Calculated properties

Mg3Pt2 in #71 by r2SCAN meta-GGA (remark: metallic, and in good metals electrons carry most of the heat) => Pugh ratio (K/G) 2.51, longitudinal acoustic velocity 4.20 km/s, S-wave velocity VS 2.14 km/s, Debye velocity 2.40 km/s, Debye temperature (ΘD) 274 K, κ_min 0.69 W m⁻¹ K⁻¹
CuSn(NH3)2(OH)6 in #2 by r2SCAN+U+rVV10 => absolute value of the spin moment μS at the Cu site (SOC included) 0.70 μ_B
Li5NI2 in Immm by r2SCAN meta-GGA => calculated energy gap 2.92 eV
RbLu2CuSeS3 in #63 by r2SCAN meta-GGA => ΔE(VB1–VB2) 0.15 eV
SbBO3 in #2 by r2SCAN+rVV10 => magnitude of the B quadrupole coupling constant 2.63 MHz, highest ν_NQR(B) 1.33 MHz
calcium monoselenide (CaSe) in #194 by r2SCAN+rVV10 shifted to the HSE06 gap => threshold energy for direct absorption of 1 per micrometer 3.86 eV, calculated offset of the absorption onset above the band gap 0.69 eV, threshold energy for direct absorption of 10 per micrometer 4.16 eV, α_dir(589 nm) 0.00 per μm, ideal PCE at 0.5 μm absorber thickness (direct transitions only) 0.4 %
FeScO3 in #194 by r2SCAN+U => me* in the ab plane 2.0 m₀
CaYCu2 in #225 by r2SCAN meta-GGA => yttrium 4d occupation number per atom 2.5, band center ε_4d − EF of occupied Y states -1.74 eV, copper 3d occupation number per atom 9.8, band center ε_3d − EF of occupied Cu states -2.99 eV